Simulation summary

chalcopyrite magnesium silicon arsenide(102) (I4̄2d) by r2SCAN => surface energy σ 0.8 J/m2
microcline (KAlSi₃O₈) by diffusion Monte Carlo on cohesion (with LDA's fixed nodes) => DMC cohesive energy 6.29 eV atom⁻¹ [experiment: cohesive energy = 5.8108 eV per atom (microcline, atomization enthalpy at 298 K, thermochemical enthalpies)]
tetragonal Nb₃S₂ (I4/mmm) by r2SCAN+rVV10 => incompressibility 83 GPa
monoclinic ReRh₂Pt₂ (C2/m) by r2SCAN => mass density 18.00 g cm⁻³, decomposition energy (negative if stable) 37 meV/atom, cohesive energy E_c 6.06 eV atom⁻¹, N(E_F) 1.17 per eV per atom